According to BEEF-vdW, cubic NaSrPbNbO$_{6}$ (#216) has a formation energy of -2.12 eV/atom.
At the PBEsol level, Ge2SnSiO8 (Imm2) shows a mean atomic volume of 9.7 Å^3/atom.
According to optB88-vdW, triclinic C$_{4}$N$_{5}$Te$_{3}$ (#2) (external pressure of 4.5 GPa) has a calculated E$_{gap}$ of 0.00 eV.
According to HSE06, monoclinic Zr$_{4}$FeNiAs$_{2}$ (#6) has an electronic DOS in a window of about ±0.2 eV centered on the Fermi energy of 0.529 states/eV per atom.
At the r2SCAN level, tetragonal CaLaFe$_{4}$Ge$_{4}$ (#123) shows a formation energy of -0.36 eV/atom.
At the HSE06 level, Ag2BiSbO4 (C2) (on the lattice of K2BiSbO4) shows a calculated smallest direct gap of 2.248 eV.
According to HSE06+D3, InGaAl4Se6 (Cm) (+3.38% shear strain between [010] and [001]) has a calculated smallest direct gap of 2.514 eV, a total energy per atom referenced to zero strain of 0.793 meV atom⁻¹ and a shear stress σ$_{s}$ of 0.289 GPa.
According to rMS-RPBEl, TiNb3S8 (P-3m1) has an electronic DOS in a window of about ±0.4 eV centered on the Fermi energy of 0.488 states/eV per atom.